Q: What does transition-state theory on optB88-vdW//r²SCAN+rVV10 give for the reaction Hf(NMe2)4 → Hf(NMe2)3* + NMe2* (Hf(NMe2)4 = tetrakis(dimethylamido)hafnium) at a full inhibitor layer of acetone (bound by acetone → C3H5O* + ½ H2; 4.7 per nm²), less one molecule per cell, on clean (110) facet of W (1.48 nm² supercell, gas pressure 10 Pa) (remark: not checked against measurements; from a constrained structure, not a true saddle; with estimated vibrations)?
A: The log10 of the surface reaction rate constant relative to the adsorbed state, k in s⁻¹, T = 250 °C is -1.6.

Task: estimate the transition-state theory on HSE06-D3(BJ)//r²SCAN+rVV10 result for the reaction Hf(NMe2)4 → HfC8H24N4(H)* (in which the surface's O-H bond parts, with what it took from the surface in brackets; Hf(NMe2)4 = tetrakis(dimethylamido)hafnium) at a full inhibitor layer of butyltrihydroxysilane (bound by Si(nBu)(OH)3 + OH* → SiC4H11O3* + H2O; 4.2 per nm²) on amorphous HfO2 with 6.7 OH per nm² (1.19 nm² cell, gas at 10 Pa) (remark: not checked against measurements; from a constrained structure, not a true saddle; one patch of a glass that a learned potential made; the reference layer relaxed to a lower form; the top may be a constrained point on the way into the layer; with estimated vibrations).
Answer: log10 of the surface reaction rate constant relative to the adsorbed state, k in s⁻¹, T = 250 °C -1.9